Sc₂Pt₂Ga₃Al (space group Cm, no. 8) was studied in r2SCAN meta-GGA, where its theoretical band-gap energy equals 0.00 eV.
The (110) surface plane of Ti₂TaRh₃ (space group P4/mmm, no. 123) (t_film = 6.2 Å) was studied in DFT (PBEsol), where its theoretical band-gap energy equals 0.00 eV.
Within HISS, the (110) surface plane of Y₈RuCu₂ (space group C2/m, no. 12) (t_film = 9.6 Å) is found to have a theoretical band-gap energy of 0.00 eV.
Within DFT (PBEsol), the (101̄0) surface plane of La₂Fe₃ (space group P3̄m1, no. 164) (t_film = 10.5 Å) is found to have a theoretical band-gap energy of 0.00 eV.
MgCdCoAs₂O₈ (space group P1, no. 1) was studied in TASK, where its theoretical band-gap energy equals 1.39 eV.
PtNiAl₃ (space group P3m1, no. 156) was studied in DFT-LDA, where its theoretical band-gap energy equals 0.00 eV.
The (100) surface of In4AlP3Sb2 (space group I-4m2) (8.6 Å film) was studied in HSE06 hybrid DFT, where its theoretical band-gap energy equals 1.37 eV.
InCrO₃ (space group Pnma, no. 62) was studied in HSE06 hybrid DFT (remark: not the ground state), where its theoretical band-gap energy equals 2.80 eV.
Within r2SCAN meta-GGA, MoNi₂ (space group P6/mmm, no. 191) is found to have a theoretical band-gap energy of 0.00 eV.
The (110) surface plane of RhAg₃Zn₄ (space group P4/mmm, no. 123) (t_film = 10.8 Å) was studied in HISS, where its theoretical band-gap energy equals 0.00 eV.
Within DFT (PBEsol), the (010) surface plane of KAuCdS₂ (space group P2/c, no. 13) (t_film = 21.4 Å) is found to have a theoretical band-gap energy of 1.98 eV.
The (112̄0) surface plane of AuCu₃Sn₂Bi₂ (space group P3m1, no. 156) (t_film = 4.3 Å) was studied in DFT (PBEsol), where its theoretical band-gap energy equals 0.00 eV.
A nanosheet of LaGeI (space group P3̄m1, no. 164) (number of layers: 1) was studied in HSEsol+SOC, where its theoretical band-gap energy equals 0.00 eV.
Within HISS+SOC, the (100) surface plane of D022 WNi₃ (t_film = 5.3 Å) is found to have a theoretical band-gap energy of 0.00 eV.
AlGa3As3Sb (space group Cm) was studied in DFT (PBEsol), where its theoretical band-gap energy equals 0.00 eV.
The (112̄0) surface plane of KAgF₆ (space group R3̄m, no. 166) (t_film = 3.8 Å) was studied in HSE06 hybrid DFT, where its theoretical band-gap energy equals 3.82 eV.
The (101̄0) surface plane of Ga₂AlAs₃ (space group P31m, no. 157) (t_film = 18.0 Å) was studied in r²SCAN+rVV10, where its theoretical band-gap energy equals 1.41 eV.
The (10-11) surface of MgZrO3 (space group R-3) (8.8 Å film) was studied in r²SCAN+D3(BJ)-ATM, where its theoretical band-gap energy equals 4.20 eV.
Within DFT (PBEsol), the (010) surface of YS2 (space group C2/m) (6.4 Å film) is found to have a theoretical band-gap energy of 1.56 eV.
ordered Ir₂Si₀.₇₅Ge₀.₂₅ (space group Pm, no. 6) was studied in HSE06 hybrid DFT, where its theoretical band-gap energy equals 0.00 eV.
Cs₂HfCl₄Br₂ (space group C2/m, no. 12) was studied in HSE06 hybrid DFT, where its theoretical band-gap energy equals 5.04 eV.
Within HSE06 hybrid DFT, K₂SrZn₂SeS₃ (space group Cm, no. 8) is found to have a theoretical band-gap energy of 3.12 eV.
A (101̄1) surface slab of Fe₃Ga₂ (ca. 8 Å thick) was studied in HSE06 hybrid DFT, where its theoretical band-gap energy equals 0.00 eV.
The (112̄0) surface plane of MgScIr₂Ga₂ (space group P3̄m1, no. 164) (t_film = 8.7 Å) was studied in DFT (PBEsol), where its theoretical band-gap energy equals 0.00 eV.
Within optPBE-vdW, the (100) surface plane of Ga₃Al₂P₃Sb₂ (space group Imm2, no. 44) (t_film = 8.1 Å) is found to have a theoretical band-gap energy of 1.05 eV.
Within HSEsol, a (100) film of BiAlO3 (about 8 Å thick (on the ordered crystal's own axes)) is found to have a theoretical band-gap energy of 3.47 eV.
Within rev-vdW-DF2, BaAu2P4 (space group Fddd) is found to have a theoretical band-gap energy of 0.31 eV.
Within HSE06 hybrid DFT, the (010) surface plane of Sr₂Sc₂O₅ (space group C2/m, no. 12) (t_film = 6.2 Å) is found to have a theoretical band-gap energy of 3.95 eV.
Within DFT (PBEsol), the (001) surface plane of Au₂Cu (space group I4/mmm, no. 139) (t_film = 5.5 Å) is found to have a theoretical band-gap energy of 0.00 eV.
The (001) surface plane of Sr₈Ca (space group I4/mmm, no. 139) (t_film = 11.8 Å) was studied in HISS, where its theoretical band-gap energy equals 0.00 eV.
Within optB86b-vdW, the (100) surface plane of MgAg₂GeSe₄ (space group I4̄, no. 82) (t_film = 14.8 Å) is found to have a theoretical band-gap energy of 0.87 eV.
TiNi5Cu2 (space group I4/mmm) was studied in r2SCAN meta-GGA, where its theoretical band-gap energy equals 0.00 eV.